First-principles data

| Formula | Symmetry | System | Method | Remark | Result |
|---|---|---|---|---|---|
| Li2H2Zn2C2SeO7 | Pm | middle pair | r2SCAN+D4 | - | calculated maximum gap around the Fermi energy 1.642 eV; calculated highest occupied to lowest unoccupied eigenvalue gap 1.642 eV |
| (10-10) intermetallic Be2Re surface | P63/mmc | 3.8 Å film | HSE | doubtful: it includes the strain energy of another functional's geometry | surface energy per unit area 3.95 J/m^2 |
| Rh5Zn4Si | P4/mmm | (110) surface, 4.2 Å film | HSE | - | calculated band-gap energy 0.00 eV |
| ZrTiSe2Te2 | - | sheet | GGA-PBEsol | - | cell parameter a 3.649 Å; lattice parameter b 6.374 Å; thickness t measured between outermost atomic centres 3.648 Å |